Simulation summary

According to SevenNet-0 (machine-learned potential), Mg2Sc6BO (Fm-3m) has an enthalpy of formation of -0.78 eV/atom.
According to MACE-MPA-0 (machine-learned potential), ordered BeSiP1.5Sb0.5 (C2) has an enthalpy of formation of -0.22 eV/atom.
According to PET-OMat-S (machine-learned potential), Ru2TiAl3 (Amm2) has an enthalpy of formation of -0.60 eV/atom.
According to DFT-HSE06, SrLa2Ag (P4mm) (remark: doubtful: it includes the strain energy of another functional's geometry) has an enthalpy of formation of -0.05 eV/atom.
At the DFT-r2SCAN level, La2Ru2Zn (Immm) shows an enthalpy of formation of -0.27 eV/atom.
According to LAK, Cu2CdPbS2Se2 (Fmm2) (remark: doubtful: it includes the strain energy of another functional's geometry) has an enthalpy of formation of -0.46 eV/atom.
According to PET-OMat-S (machine-learned potential), RuCu8 (I4/mmm) has an enthalpy of formation of 0.13 eV/atom.
According to DFT-HSE06, Ta4Nb4CoRu (Cmmm) has an enthalpy of formation of -0.22 eV/atom.
At the MS1 level, Pb3ZnSSe3 (Amm2) shows an enthalpy of formation of -0.45 eV/atom.
According to vdW-DF-cx, BaCaZnSn (F-43m) has an enthalpy of formation of -0.52 eV/atom.
According to DFT-PBEsol, ordered Ga0.5Al0.5AsSb2 (Cm) has an enthalpy of formation of 0.03 eV/atom.
At the DFT-PBEsol level, Co3GeAl2 (P4/mmm) shows an enthalpy of formation of -0.46 eV/atom.
At the r2SCAN+SOC level, TaCu5 (P4/mmm) shows an enthalpy of formation of 0.07 eV/atom.
According to DFT-r2SCAN, Sr3Ca2Bi2O2 (P-4m2) has an enthalpy of formation of -1.93 eV/atom.
According to DFT-HSE06, HgIn2PbBr4 (C2/m) has an enthalpy of formation of -0.77 eV/atom.
According to MACE-MPA-0 (machine-learned potential), Pb2Hg2ZnS5 (I-4m2) has an enthalpy of formation of -0.32 eV/atom.
At the DFT-HSE06 level, ordered In0.5Ga0.5P0.5Sb0.5 (P2221) (remark: doubtful: it includes the strain energy of another functional's geometry) shows an enthalpy of formation of -0.24 eV/atom.
At the DFT-HSE06 level, HfTaB2 (Amm2) (remark: doubtful: it includes the strain energy of another functional's geometry) shows an enthalpy of formation of -0.86 eV/atom.
According to PET-OMat-S (machine-learned potential), Ti3Os (Immm) has an enthalpy of formation of -0.42 eV/atom.
According to PET-OMat-S (machine-learned potential), BaZnSiGe2 (I4mm) has an enthalpy of formation of -0.29 eV/atom.
At the PET-OMat-S (machine-learned potential) level, Be2Zn4Se2Te3S (Cm) shows an enthalpy of formation of -0.57 eV/atom.
At the DFT-r2SCAN level, MgScIrGe (F-43m) shows an enthalpy of formation of -0.59 eV/atom.
At the DFT-r2SCAN level, YAuZnAl2 (I4mm) shows an enthalpy of formation of -0.65 eV/atom.
At the SevenNet-l3i5 (machine-learned potential) level, calcium nickel nitride (CaNiN) (P42/mmc) shows an enthalpy of formation of -0.71 eV/atom.
According to DFT-r2SCAN, RuSn2 (I4/mcm) has an enthalpy of formation of -0.10 eV/atom.
At the PET-MAD-S 1.6 (machine-learned potential) level, ordered Hg0.25Zn0.75Se0.5Te0.5 (P3m1) shows an enthalpy of formation of -0.55 eV/atom.
According to r2SCAN-L, PtTiCuAl3 (Pmm2) (remark: doubtful: it includes the strain energy of another functional's geometry) has an enthalpy of formation of -0.48 eV/atom.
At the vdW-DF-cx level, SnPb5Si2 (I-4) shows an enthalpy of formation of 0.39 eV/atom.
At the HSE06+D3(BJ) level, Sc2Te3 (P-3m1) (remark: doubtful: it includes the strain energy of another functional's geometry) shows an enthalpy of formation of -1.38 eV/atom.
According to optB88-vdW, LiCa2La3Co3Cu3 (C2) (remark: doubtful: it includes the strain energy of another functional's geometry) has an enthalpy of formation of -0.04 eV/atom.
According to SevenNet-0+D3(BJ) (machine-learned potential), K2ScSbTeS3 (Pm) has an enthalpy of formation of -1.22 eV/atom.
At the DFT (LDA) level, PbGe3Si8 (P3m1) shows an enthalpy of formation of 0.11 eV/atom.